monoclinic HfO₂ (P2₁/c, No. 14), Sr–Ta complex (Sr_Hf–Ta_Hf), charge -2, spin 1/2, about C1 symmetry, nucleus: Ta with 7 O at 1.94 to 2.29 Å, part of the defect and with the most spin
functional: PBEsol on HSE06 geometries
remark: transition-metal guests' couplings missed their lab check; much of the isotropic part may be the PAW potential's error; the PAW potential made test molecules' isotropic parts too large; the orbital term is left out, and may be large; the isotropic part lacks core polarization
Fermi contact term of the ¹⁸¹Ta hyperfine coupling: -262 MHz

rutile SnO₂ (P4₂/mnm, No. 136), Ta–Zn complex (Ta_Sn–Zn_Sn), charge 0, spin 1/2, about Cs symmetry, nucleus: Ta with 6 O at 1.86 to 2.09 Å, part of the defect, 4.92 Å from the atom with the most spin
functional: HSE
remark: transition-metal guests' couplings missed their lab check; the PAW potential made test molecules' isotropic parts too large; the isotropic part lacks core polarization; in a test radical the isotropic part was over 25% off the all-electron value
Fermi contact term of the ¹⁸¹Ta hyperfine coupling: 0.04 MHz